{"compound": "PaAl2", "space_group": "I4_1/amd", "method": "r²SCAN", "net moment [μB/atom]": 0.00}
{"compound": "Ruddlesden–Popper Sr3Co2O5Cl2", "method": "r²SCAN", "net moment [μB/atom]": 0.00}
{"compound": "sodium tetrachloroberyllate (Na2BeCl4)", "space_group": "Fddd", "method": "r²SCAN", "net moment [μB/atom]": 0.00}
{"compound": "Ce3Ni6Si2", "space_group": "Im-3m", "method": "r²SCAN", "remark": "the magnetic order is undecided", "net moment [μB/atom]": 0.27}
{"compound": "RbCuZrSe3", "space_group": "Cmcm", "method": "GGA-PBE", "net moment [μB/atom]": 0.00}
{"compound": "Hg2SnSe4", "space_group": "I-42m", "method": "r2SCAN+rVV10", "net moment [μB/atom]": 0.00}
{"compound": "Al2SiS", "space_group": "I-42d", "method": "r²SCAN", "net moment [μB/atom]": 0.00}
{"compound": "NaV2O4", "space_group": "C2/c", "method": "r2SCAN+U", "remark": "the magnetic order is undecided", "net moment [μB/atom]": 0.43}
{"compound": "RbSrBrCl2", "space_group": "P4/mbm", "method": "r2SCAN+rVV10", "net moment [μB/atom]": 0.00}
{"compound": "Sr4GeAs4", "space_group": "P-43n", "method": "r²SCAN", "net moment [μB/atom]": 0.00}
{"compound": "NaTl3", "space_group": "P6_3/mmc", "method": "r²SCAN", "net moment [μB/atom]": 0.00}
{"compound": "LiMgC2N", "space_group": "P6_3mc", "method": "r2SCAN+rVV10", "net moment [μB/atom]": 0.00}
{"compound": "Cs2RbTaS4", "space_group": "Pnma", "method": "HSE06", "net moment [μB/atom]": 0.00}
{"compound": "Ba4NI2Cl3", "space_group": "C2", "method": "r2SCAN+rVV10", "net moment [μB/atom]": 0.00}
{"compound": "LaAlMo2O6", "space_group": "C2/m", "method": "r²SCAN", "net moment [μB/atom]": 0.00}
{"compound": "Co3V3O8", "space_group": "Imm2", "method": "r²SCAN", "net moment [μB/atom]": 0.29}
{"compound": "VFeNi2", "space_group": "P4/mmm", "method": "r²SCAN", "net moment [μB/atom]": 0.22}
{"compound": "double perovskite strontium nickel molybdate", "space_group": "I4/m", "method": "GGA-PBE", "net moment [μB/atom]": 0.00}
{"compound": "HgPd(CN)2", "space_group": "I4/mmm", "method": "LDA", "net moment [μB/atom]": 0.00}
{"compound": "MnTcO3", "space_group": "R3c", "method": "r2SCAN+U+rVV10", "net moment [μB/atom]": 0.00}
{"compound": "GdSc2B6", "space_group": "C2/m", "method": "r²SCAN", "net moment [μB/atom]": 0.82}
{"compound": "Ni2Al", "space_group": "Cmmm", "method": "r²SCAN", "net moment [μB/atom]": 0.00}
{"compound": "α-titanium nitride bromide", "method": "r²SCAN", "net moment [μB/atom]": 0.00}
{"compound": "LiBeH2", "space_group": "P4/mmm", "method": "r²SCAN", "net moment [μB/atom]": 0.00}
{"compound": "Ho4OsCu3", "space_group": "Cmmm", "method": "r²SCAN", "remark": "4f moments left out", "net moment [μB/atom]": 0.00}
{"compound": "NaSrBi", "space_group": "P-62m", "method": "r2SCAN+rVV10", "net moment [μB/atom]": 0.00}
{"compound": "MnCr2O6", "space_group": "P21", "method": "r2SCAN+U", "net moment [μB/atom]": 0.78}
{"compound": "GeHCl3", "space_group": "Pnma", "method": "r2SCAN+rVV10", "net moment [μB/atom]": 0.00}
{"compound": "magnesium diboride (MgB2)", "space_group": "I4_1/amd", "method": "r²SCAN", "net moment [μB/atom]": 0.00}
{"compound": "BaSO4", "space_group": "C2/c", "method": "HSE06", "net moment [μB/atom]": 0.00}
{"compound": "TiVO3", "space_group": "R3c", "method": "r2SCAN+U", "net moment [μB/atom]": 0.00}
{"compound": "Ga8O11", "space_group": "C2/m", "method": "r²SCAN", "net moment [μB/atom]": 0.00}